Calculated properties

ZnO in P6_3mc, wurtzite phase, sheared on the (0001) plane in the [1-100] direction under 8 GPa constant confining pressure, remaining stresses relaxed, stress and strain measured from the hydrostatically compressed state by r²SCAN => strain enthalpy (at 21% shear strain) 45.1 meV/atom, strain enthalpy (at 24.5% shear strain) 59.3 meV/atom, strain enthalpy (at 28% shear strain) 74.2 meV/atom, strain enthalpy (at 31.5% shear strain) 89.4 meV/atom, strain enthalpy (at 33.2% shear strain) 96.8 meV/atom, strain enthalpy (at 35% shear strain) 103.9 meV/atom